When an O vacancy with added NH near the interface of amorphous HfO2 on amorphous In2O3 (1.3 Å into the amorphous In2O3 from interface 1) is calculated with DFT-r2SCAN (remark: one site in one model; a metastable level in HSE06; the glass itself may hold the carrier; the same calculation in HSE06 missed its lab check), the defect level (+1/0) above E$_V$ of a-In$_2$O$_3$ is 0.70 eV.